Simulation summary

formula  space group  system  theory  E_f [eV]
MoTa5N6  P-6, no. 174  neutral vacancy on the tantalum sublattice (site 1 of 4), relative to the pure elements, supercell of 36 atoms  r2SCAN  3.13